ordered GaP<sub>0.5</sub>As<sub>0.5</sub> (space group P3m1), on the lattice of Al2PAs by GGA-PBEsol → average nearest-neighbor distance 2.392 Å, average nearest-neighbor distance at the 4-coordinate Ga site 2.413 Å